Calculated properties

HSEsol gives Be₂GeO₁₈Si₇ (No. 1) a theoretical least direct gap of 7.15 eV, a density of 2.87 g/cm³ and an energy above competing phases of 34 meV/atom.